Crystal, Space group, Method, Formation energy [eV per atom]
LaP3O9·3H2O, #174, r2SCAN+rVV10, -2.07